DFT results

| formula | space group | case | theory | remark | result |
|---|---|---|---|---|---|
| Ti2Cr2C3N(11-20) slab | R-3m | 5.9 Å film | r²SCAN+rVV10 | - | work function 4.08 eV |
| InGeBr3 | R-3 | (10-11) surface, 12.2 Å film | HSE06 | doubtful: it includes the strain energy of another functional's geometry | E_surf 0.02 J m⁻² |